Computed values

With PBEsol, we obtain for Cr2P2O7 (space group C2/m) (remark: not the ground state) a net spin moment of 0.73 Bohr magnetons per atom.

With HISS, we obtain for Mn5HgS2Te4 (space group P3m1) (remark: not the ground state) a net spin moment of 2.08 Bohr magnetons per atom.